Compound	Symmetry	Method	Shear modulus [GPa]	Young's modulus [GPa]
Ba24NiZr5O36	P-3	DFT-r2SCAN	39	101
Sr2ZnSi	P2_1/m	DFT-r2SCAN	25	60
Ba3Dy4O9	R32	DFT-r2SCAN	51	134
Ca15Cu16ZnO32	C2/m	r2SCAN+U	61	158
Pd13Se2	P-1	DFT-r2SCAN	25	70
Mg2PtAl	P6_3/mmc	r2SCAN+rVV10	57	144
NiZr2S4	C2/m	DFT-r2SCAN	43	111
Ti6ZnSb	P-6m2	DFT-PBEsol	39	106
Sr7Au5	C2/m	DFT-r2SCAN	14	36
ScZr3N	Pmn21	DFT-r2SCAN	57	145
LiNiBO3	C2/c	r2SCAN+U	41	111
Mg3InN	Pm-3m	DFT-r2SCAN	50	124
Rb2WSe4	Pnma	r2SCAN+rVV10	10	25
FeCrTeO6	P4_2nm	DFT-r2SCAN	105	270
Y3ZrN4	R-3m	r2SCAN+rVV10	144	347
tetragonal YC2	-	r2SCAN+rVV10	48	128
Fe5GaAl4	P4/mmm	DFT-r2SCAN	80	203
Sc2NiP	Amm2	DFT-r2SCAN	71	178
Sc6Co5Ru	Immm	DFT-r2SCAN	68	167
NaFe3O5	Pnnm	r2SCAN+U	64	164
ordered Hf0.125Ti0.875N	Fm-3m	DFT-r2SCAN	194	477
Ag3SbS3	P212121	DFT-r2SCAN	8	21
ordered Mg0.25Zn0.75S	P-43m	r2SCAN+rVV10	30	79
HfNbSi	P4/nmm	DFT-r2SCAN	52	141
Ba2In	Pnma	DFT-r2SCAN	7	18
SrTi2Bi2O	P4/mmm	DFT-PBEsol	15	43
Ta2CAs	P6_3/mmc	DFT-r2SCAN	137	343
Cd2Si2As3P	C2	DFT-r2SCAN	36	94
löllingite (FeAs2)	-	DFT-r2SCAN	127	297
AlSb2Se2Cl4	P-1	r2SCAN+rVV10	5	14
Cu2MoO4	P-1	DFT-r2SCAN	24	64
LaCuIn5	P4/mmm	DFT-r2SCAN	22	59